First-principles data

At the r²SCAN level, Cu₂MgTe₂ [Fdd2] shows a net magnetization of 0.0 μB per atom.
At the r2SCAN+rVV10 level, ThSn₂N [P4/nmm] shows a net magnetization of 0.0 μB per atom.
At the r²SCAN level, Ta₃C₂H [R3m] shows a net magnetization of 0.0 μB per atom.
According to r²SCAN, ordered Hf₀.₇₅Zr₀.₂₅O₂ [Pnnn] has a net magnetization of 0.0 μB per atom.
At the HSE level, MgTa2N4 [Cmcm] shows a net magnetization of 0.0 μB per atom.
According to r²SCAN, Sc₇O₂N₅ [C2/m] has a net magnetization of 0.0 μB per atom.
According to GGA-PBEsol, Mg₃Zr₄N₇ [Cmmm] has a net magnetization of 0.0 μB per atom.
At the r²SCAN level, HfP₂O₇ [P2₁] shows a net magnetization of 0.0 μB per atom.
According to r2SCAN+rVV10, TiP₂O₆S [Fdd2] has a net magnetization of 0.0 μB per atom.
According to r2SCAN+rVV10, ScHf₅CuTe₂ [Amm2] has a net magnetization of 0.0 μB per atom.
According to GGA-PBEsol, Ti₂Zn₃Al₃ [Pmmm] has a net magnetization of 0.0 μB per atom.
According to r²SCAN, NaGeB₃ [Pa-3] has a net magnetization of 0.0 μB per atom.